Simulation summary

V₃BiBa₂O₁₁ (P2₁/c) by r2SCAN => m_h* (∥ b) 5.7 m_0, hole effective mass along [100] 8.7 m_0
KCuPO₄·H₂O (P2₁/c) by r2SCAN => m_h* (∥ b) 12 m_0, c-axis hole effective mass 12 m_0
C21H24O8S2 (P1) by r2SCAN+rVV10 => hole band mass in a direction inclined at 3° to [100] 3.8 m_0, effective mass of holes at 8° to the ac-plane normal 34 m_0
V₃GaO₉ (C2/c) by r2SCAN => hole effective mass at 9° from the a* axis 3.3 m_0, hole eff. mass (9° from c) 15 m_0, m_h* (∥ b) 26 m_0
Th2PON (P3m1) by r2SCAN => hole effective mass m_h* in the (001) plane 1.2 m_0, c-axis hole effective mass 1.7 m_0
LiFePtO4 (Imma) by r2SCAN+U => hole effective mass along [100] 0.76 m_0, c-axis hole effective mass 5.1 m_0, m_h* (∥ b) 6.8 m_0
RhAgTlF₆ (P312) by r2SCAN => hole effective mass m_h* in the (001) plane 5.0 m_0, c-axis hole effective mass 8.2 m_0
Sr6ScAl(BO3)6 (R-3) by r2SCAN => hole effective mass m_h* in the (001) plane 18 m_0, c-axis hole effective mass 16 m_0